Q: What does TM give for intermetallic Ir7Cu [Fm-3m]?
A: The density of states within about 0.4 eV of the Fermi level is 1.201 states/eV per atom.

Q: What does r²SCAN give for substitutional Zn on the Pt site (ZnPt) in fluorite-type PtSn2 (1 out of 8) (remark: doubtful)?
A: The substitution energy is 2.02 eV.